Computed values

Within r2SCAN+D4, Ge(SeO3)2 (P21/c) is found to have a D_calc of 4.35 g cm⁻³ and a decomposition energy (negative if stable) of -39 meV per atom. Measurements on it find a density of 4.336 g/cm³ (α, monoclinic, single crystal, X-ray density from lattice parameters).
TiNbFe4 intermetallic (#164) was studied in DFT (PBEsol), where its D_calc equals 8.30 g cm⁻³, its decomposition energy (negative if stable) equals 3 meV per atom and its DOS at the Fermi level equals 1.27 per eV per atom.
Within r2SCAN+rVV10, magnesium cadmium telluride (Mg2CdTe3) (#9) is found to have a D_calc of 4.45 g cm⁻³, a decomposition energy (negative if stable) of 2 meV per atom and a cohesive energy per atom of 2.92 eV per atom.
Fe3Pd2 intermetallic (#139) was studied in r2SCAN meta-GGA, where its D_calc equals 9.40 g cm⁻³, its decomposition energy (negative if stable) equals 25 meV per atom, its cohesive energy per atom equals 4.52 eV per atom and its DOS at the Fermi level equals 0.56 per eV per atom.
Within r2SCAN meta-GGA, BaTeS3 (#62) is found to have a D_calc of 4.12 g cm⁻³, a decomposition energy (negative if stable) of -44 meV per atom and a cohesive energy per atom of 3.70 eV per atom.
Within r2SCAN meta-GGA, MgZnS2 (I-42d) is found to have a D_calc of 3.03 g cm⁻³, a decomposition energy (negative if stable) of 25 meV per atom and a cohesive energy per atom of 3.57 eV per atom.
D022 NbAl3 (I4/mmm) was studied in r2SCAN meta-GGA, where its D_calc equals 4.58 g cm⁻³, its cohesive energy per atom equals 4.78 eV per atom and its DOS at the Fermi level equals 0.132 per eV per atom. When NbAl3 (DO22, I4/mmm) is measured, the density is 4.5 g/cm³ (approximate).
titanium molybdenum carbide (Ti4MoC4) (#87) was studied in r2SCAN meta-GGA, where its D_calc equals 5.54 g cm⁻³, its decomposition energy (negative if stable) equals 66 meV per atom, its cohesive energy per atom equals 6.90 eV per atom and its DOS at the Fermi level equals 0.41 per eV per atom.
Within r2SCAN0, Y8Sc7O20(AsO4) (P-1) (no spin) is found to have a D_calc of 5.08 g cm⁻³.
Within r2SCAN+rVV10, lanthanum gallium tin oxide (La3Ga5SnO14) (#150) is found to have a D_calc of 6.06 g cm⁻³, a decomposition energy (negative if stable) of 13 meV per atom and a cohesive energy per atom of 5.80 eV per atom.
magnesium nickel oxide (Mg7NiO8) (#123) was studied in r2SCAN+U, where its D_calc equals 3.99 g cm⁻³ and its decomposition energy (negative if stable) equals 1 meV per atom.
Within r2SCAN meta-GGA, cesium silver telluride (CsAgTe3) (#15) is found to have a D_calc of 5.24 g cm⁻³, a decomposition energy (negative if stable) of 28 meV per atom and a cohesive energy per atom of 2.56 eV per atom.
Within r2SCAN meta-GGA, SrIr2Al5 intermetallic (#71) is found to have a D_calc of 6.63 g cm⁻³, a decomposition energy (negative if stable) of 31 meV per atom, a cohesive energy per atom of 4.99 eV per atom and a DOS at the Fermi level of 0.41 per eV per atom.
Within r2SCAN meta-GGA, Ni3InGa2 intermetallic (#191) is found to have a D_calc of 8.06 g cm⁻³, a decomposition energy (negative if stable) of -2 meV per atom, a cohesive energy per atom of 4.00 eV per atom and a DOS at the Fermi level of 0.44 per eV per atom.
Mg2Cd2TeSe3 (C2) was studied in r2SCAN meta-GGA, where its D_calc equals 4.55 g cm⁻³, its decomposition energy (negative if stable) equals 40 meV per atom and its cohesive energy per atom equals 2.96 eV per atom.
Within DFT (PBEsol), Co5Ga6 intermetallic (#71) is found to have a D_calc of 8.83 g cm⁻³, a decomposition energy (negative if stable) of 5 meV per atom and a DOS at the Fermi level of 0.49 per eV per atom.
Cu16Cd8TiSn7Te32 (#121) was studied in r2SCAN+rVV10, where its D_calc equals 6.04 g cm⁻³, its decomposition energy (negative if stable) equals 28 meV per atom and its cohesive energy per atom equals 3.14 eV per atom.
Mg5Ag3 intermetallic (#140) was studied in r2SCAN meta-GGA, where its D_calc equals 4.78 g cm⁻³, its decomposition energy (negative if stable) equals 18 meV per atom, its cohesive energy per atom equals 2.30 eV per atom and its DOS at the Fermi level equals 0.17 per eV per atom.
ordered Hf0.25Zr0.75N (#166) was studied in DFT (PBEsol), where its D_calc equals 9.02 g cm⁻³, its decomposition energy (negative if stable) equals 15 meV per atom and its DOS at the Fermi level equals 0.31 per eV per atom.
lanthanum lutetium zirconium oxide (LaLu15Zr16O56) (#5) was studied in r2SCAN meta-GGA, where its D_calc equals 6.11 g cm⁻³, its decomposition energy (negative if stable) equals 134 meV per atom and its cohesive energy per atom equals 7.30 eV per atom.
Within r2SCAN meta-GGA, CaPd4Ga6 intermetallic (#187) is found to have a D_calc of 7.86 g cm⁻³, a decomposition energy (negative if stable) of 54 meV per atom, a cohesive energy per atom of 3.83 eV per atom and a DOS at the Fermi level of 0.31 per eV per atom.
Within r2SCAN+rVV10, yttrium indium oxide (Y6In3O2) (#139) is found to have a D_calc of 5.65 g cm⁻³, a decomposition energy (negative if stable) of 87 meV per atom, a cohesive energy per atom of 5.12 eV per atom and a DOS at the Fermi level of 0.40 per eV per atom.
Within r2SCAN+rVV10, SiTeS (#14) is found to have a D_calc of 3.57 g cm⁻³, a decomposition energy (negative if stable) of 29 meV per atom and a cohesive energy per atom of 3.85 eV per atom.
tetragonal BaO2 (I4/mmm) was studied in r2SCAN meta-GGA, where its D_calc equals 5.65 g cm⁻³, its decomposition energy (negative if stable) equals -188 meV per atom and its cohesive energy per atom equals 4.66 eV per atom. Experiment gives it a density of 5.43 g/cm³ (tetragonal).
Within r2SCAN meta-GGA, TaNb5C4 (C2/m) is found to have a D_calc of 8.83 g cm⁻³, a decomposition energy (negative if stable) of 54 meV per atom, a cohesive energy per atom of 7.67 eV per atom and a DOS at the Fermi level of 0.28 per eV per atom.
barium bismuth oxide (BaBi2O4) (#12) was studied in r2SCAN+rVV10, where its D_calc equals 7.80 g cm⁻³, its decomposition energy (negative if stable) equals -11 meV per atom and its cohesive energy per atom equals 4.55 eV per atom.
Bi6O8S (#148) was studied in r2SCAN meta-GGA, where its D_calc equals 8.37 g cm⁻³ and its cohesive energy per atom equals 3.80 eV per atom.
triclinic CaSi2O5 was studied in r2SCAN meta-GGA, where its D_calc equals 3.55 g cm⁻³, its decomposition energy (negative if stable) equals 62 meV per atom and its cohesive energy per atom equals 6.32 eV per atom.
SrCa15Cu16O32 (I4/mmm) was studied in r2SCAN+U, where its D_calc equals 4.88 g cm⁻³ and its decomposition energy (negative if stable) equals 14 meV per atom.
NiBi3 intermetallic (#62) was studied in r2SCAN+rVV10, where its D_calc equals 10.90 g cm⁻³, its decomposition energy (negative if stable) equals 13 meV per atom, its cohesive energy per atom equals 3.13 eV per atom and its DOS at the Fermi level equals 0.46 per eV per atom. Experimentally, NiBi3 (Pnma) has a density of 10.9 g/cm³ (single crystal, X-ray density, X-ray diffraction).
NbGeSb (#129) was studied in r2SCAN+rVV10, where its D_calc equals 8.39 g cm⁻³, its decomposition energy (negative if stable) equals -50 meV per atom, its cohesive energy per atom equals 4.95 eV per atom and its DOS at the Fermi level equals 0.22 per eV per atom.
CuAsO4 (#15) was studied in r2SCAN meta-GGA, where its D_calc equals 4.15 g cm⁻³, its decomposition energy (negative if stable) equals 58 meV per atom and its cohesive energy per atom equals 3.98 eV per atom.